Simulation summary

| formula | space group | method | DOS within ~0.4 eV of EF [states/eV per atom] |
|---|---|---|---|
| Ru3Rh | Pm-3m | LDA (VWN) | 1.017 |